First-principles data

crystal, functional, density of states within about 0.4 eV of the Fermi energy [states/eV per atom]
NiAs-type CuSn, AM05, 0.302